DFT results

Mo(CO)4* → Mo(CO)3* + CO* on Si-terminated Mo5Si3(110) by r2SCAN+rVV10//rev-vdW-DF2 (remark: this method puts whole depositions too far uphill) -> energy change of the surface reaction, each species adsorbed on its own -0.31 eV